Computed values

a-SiO2 with 4.1 OH/nm², reaction OH* + CF3COOH → O2CCF3* + H2O (surface group's replacement), 1.45 nm² surface cell | rev-vdW-DF2//r2SCAN+rVV10 (remark: not checked against measurements; one patch of a glass that a learned potential made) | activation barrier relative to the adsorbed state 1.09 eV | TS energy vs. separated reactants 0.17 eV | E_a,rev (from adsorbed products) 0.59 eV